SiH2CH3/NiSi(111) (Ni/Si termination, acac precoverage 1.9 × 10¹⁴ cm⁻²), 1.54 nm² cell, acac: acetylacetonate
functional: rev-vdW-DF2
sum of net atomic Bader charges over the adsorbate: -0.04 e
adsorbate-induced work function change: -0.16 eV
upper end of the adsorbate's harmonic vibrational spectrum: 3019 cm^-1

HZO [Pc], La atom occupying a Zr lattice site next to a Ti atom occupying a Hf lattice site, polar orthorhombic phase, Hf and Zr in alternate (001) planes, charge 0, spin 1/2, about C1 symmetry, nucleus: La with 8 O at 2.31 to 2.82 Å, part of the defect, 4.44 Å from the atom with the most spin
functional: HSE06
remark: a lower, rearranged state exists; the isotropic part lacks core polarization
¹³⁹La A-tensor principal component (smallest in magnitude): 38.6 MHz
lanthanum-139 principal hyperfine constant A_2 (second largest in magnitude): 39.0 MHz
largest-magnitude principal value of the HFC tensor A(¹³⁹La): 118 MHz